| Formula | Symmetry | System | Functional | Computed electronic band gap [eV] |
|---|---|---|---|---|
| LiSbO$_2$ | P4mm | 2D sheet, 4 layers | r²SCAN+rVV10 | 1.6 |